First-principles data

compound & case & functional & nearest-neighbour Ta–Rh spacing (minimum) [Å] & net Bader charge of the Ta solute atom [e] & expansion normal to the boundary relative to the clean boundary [Å] \\
\hline
fcc Rh Σ5 (310)[001] symmetric tilt grain boundary with Ta segregant & substituting for Rh, 4.38 solute atoms per nm² & r²SCAN & 2.64 & 1.64 & 0.09 \\